Simulation summary

[DFT (r2SCAN)] Ba2BC2N2(CN) (P21/m): average volume per atom = 18.6 Å3/atom
[DFT (r2SCAN)] KRh(CN)2 (Amm2): magnetization M = 0.00 Bohr magnetons per atom
[DFT (r2SCAN)] GeCl2 (Pnma): E_f = -0.86 eV atom⁻¹
[HSE06 under pressure (with r²SCAN's cells and pressures)] Na3AlAs2 (Ibam): dE_g/d(ln V) (HSE06) = -4.20 eV, volume deformation potential a_V of the smallest direct HSE06 gap = -3.86 eV